Computed values

Crystal & Space group & System & Method & Remark & Result \\
\hline
monoclinic AlNbO$_4$ & - & - & r2SCAN+rVV10 & - & calculated widest DOS gap near the Fermi level E$_F$ 3.982 eV; calculated gap between the highest occupied and lowest unoccupied levels 3.982 eV \\
rhombohedral Y$_6$BiO$_{12}$ & R$\bar{3}$, no. 148 & - & r²SCAN & - & cell parameter a 9.911 Å; lattice parameter c 9.341 Å \\
(11$\bar{2}$0) rhombohedral Ti$_2$Fe$_3$Sb$_2$ surface & R3m, no. 160 & thickness t = 8.3 Å & r²SCAN & - & E$_{vac}$ − E$_{VBM}$ 4.10 eV \\
(110) tetragonal Sc$_2$Ag$_3$ surface & I4/mmm, no. 139 & thickness t = 7.4 Å & r²SCAN & - & vacuum work function 3.90 eV \\
MnAu3 & - & (100) film, about 8 Å thick, with Cu for the outermost Au & r²SCAN & - & vacuum work function 3.96 eV \\
(10$\bar{1}$0) rhombohedral CaLa$_2$ZrO$_6$ surface & R$\bar{3}$, no. 148 & thickness t = 3.4 Å & HISS+SOC & - & calculated minimum direct band gap 4.819 eV \\
Cd8SSeTe6 & Cm & neutral Cd-on-Te antisite (site 6 of 6), 32-atom cell & r²SCAN & - & mean radial displacement of the defect's first coordination shell (positive outward) -0.116 Å; largest displacement magnitude among host-lattice atoms 0.980 Å \\
(010) orthorhombic Mg$_5$Rh$_6$Te surface & Cmmm, no. 65 & thickness t = 13.1 Å & PET-OMat-S (machine-learned potential) & - & surface energy 1.49 J/m² \\
ZrBrCl & P21/m & sheet, 1 layer & HSE03 & - & calculated minimum direct band gap 0.955 eV; harmonic average of the effective mass of holes over crystal directions 0.953 m₀ \\
tetragonal La$_2$SbTe$_3$ & P4/nmm, no. 129 & P$_{Te}$ center (site 1 of 3), doped with 4.17% phosphorus & r²SCAN & doubtful: the cell's symmetry or starting geometry may have kept it from a lower structure & mean dopant–neighbour distance over the 8 closest atoms 3.144 Å \\
tetragonal In$_5$NP$_4$ & I$\bar{4}$, no. 82 & Si$_{P}$ center, substituted fraction x = 1/16 & HSE06 & - & calculated widest DOS gap near the Fermi level E$_F$ 0.674 eV; calculated gap between the highest occupied and lowest unoccupied levels 0.000 eV \\
orthorhombic Y$_7$Au$_2$Te$_2$ & Imm2, no. 44 & neutral V$_{Y}$ center (next to 3 Te), supercell size: 33 atoms & r²SCAN & - & mean radial displacement of the defect's first coordination shell (positive outward) 0.001 Å; largest displacement magnitude among host-lattice atoms 0.187 Å \\
cubic VMnAl$_2$ & F$\bar{4}$3m, no. 216 & - & r²SCAN & - & cell parameter a 5.877 Å; crystallographic density D$_x$ 5.229 g/cc; mean nearest-neighbor separation 2.545 Å; minimum atomic pair distance r$_{min}$ 2.545 Å \\
orthorhombic LaCoC$_2$ & Amm2, no. 38 & Ru$_{Co}$ center, substituted fraction x = 1/8 & HSE06 & - & energy of substitution 0.04 eV \\
Cu3N & Pm-3m & Cr substituting for Cu, 2.08% Cr & r²SCAN & doubtful: differences from other cells or methods may come from unequal k-meshes, smearings or other settings & maximum spin magnetic moment on a single atom 3.349 μB \\
Sr2Ca3Zn2 & P-1 & neutral Sr-on-Ca antisite (3-fold site), 35-atom cell & r²SCAN & - & mean radial displacement of the defect's first coordination shell (positive outward) 0.093 Å; largest displacement magnitude among host-lattice atoms 0.145 Å \\
monoclinic MgCd$_3$Zn$_2$S$_6$ & Cm, no. 8 & - & HSE06 & - & E$_f$ -0.93 eV per atom \\
monoclinic ordered PbSe$_{0.5}$Te$_{0.5}$ & Pm, no. 6 & Sb$_{Te}$ center (site 2 of 3), substituted fraction x = 1/6 & GGA-PBEsol & doubtful & energy of substitution 1.14 eV \\
TaNbWMo3 & P21/m & (100) surface, 13.5 Å film & vdW-DF2 & doubtful: it includes the strain energy of another functional's geometry & surface energy 2.30 J/m² \\
W2MoS4Te2 & Cm & sheet, 2 layers & rev-vdW-DF2 & doubtful & electron affinity χ 3.50 eV \\
monoclinic Sr$_4$Au$_5$Ge$_3$ & Cm, no. 8 & neutral He$_{i}$ center, supercell size: 36 atoms & r²SCAN & - & largest displacement magnitude among host-lattice atoms 0.595 Å \\
trigonal La$_3$RhIn$_3$Si$_2$ & P31m, no. 157 & Al$_{In}$ center, substituted fraction x = 1/9 & r²SCAN & - & energy of substitution 0.02 eV \\
rhombohedral Co$_4$Pt$_2$Cu & R$\bar{3}$m, no. 166 & - & GGA-PBEsol & - & c$_{13}$ 130.7 GPa; c$_{33}$ 391.3 GPa; c$_{44}$ 92.25 GPa; maximum spin magnetic moment on a single atom 1.815 μB; Poisson's ratio (Voigt–Reuss–Hill average) 0.292; aggregate compressional wave velocity V$_P$ 5.351 km s⁻¹ \\
SrFeCoSi$_2$ & - & film, in (100) orientation,, ~12 Å thick, outermost Sr replaced by Eu & r²SCAN & doubtful & vacuum work function 4.14 eV \\
hexagonal Mg$_{14}$CuBi & P$\bar{6}$m2, no. 187 & Mn$_{Mg}$ center (next to 12 Mg), substituted fraction x = 1/28 & AM05 & - & DOS within ~0.4 eV of E$_F$ 0.455 states/eV per atom; spin polarisation near the Fermi level -11.18 %; total magnetic moment per cell 3.214 μB; maximum spin magnetic moment on a single atom 3.568 μB \\
monoclinic ordered CdS$_{0.2}$Te$_{0.8}$ & C2/m, no. 12 & - & GGA-PBEsol & - & atomic volume 25.7 Å³/atom \\
(110) tetragonal Mg$_3$Sc$_4$Hf surface & P4/mmm, no. 123 & thickness t = 6.8 Å & r²SCAN & - & DOS within ~0.2 eV of E$_F$ 1.325 states/eV per atom \\
orthorhombic CsGaP & Immm, no. 71 & Si$_{P}$ center, substituted fraction x = 1/10 & PET-OMAD-S (machine-learned potential) & - & energy of substitution 1.65 eV \\
(101) tetragonal CaNi$_2$Cu$_4$ surface & I4/mmm, no. 139 & thickness t = 7.6 Å & GGA-PBEsol & - & DOS within ~0.2 eV of E$_F$ 0.614 states/eV per atom \\
FePtPdCu & I-4m2 & neutral Cu-on-Fe antisite, 32-atom cell, from the pure elements & GGA-PBEsol & - & formation enthalpy 0.18 eV \\
trigonal ordered Ga$_{0.5}$Al$_{0.5}$Te$_{0.375}$Se$_{0.625}$ & P3m1, no. 156 & As$_{Te}$ center (site 1 of 3), substituted fraction x = 1/9 & r2SCAN+rVV10 & doubtful & total magnetic moment per cell 0.335 μB; maximum spin magnetic moment on a single atom 0.049 μB \\
NaLi3Ca4Tl4Sn4 & P-43m & - & GGA-PBEsol & - & atomic volume 25.1 Å³/atom \\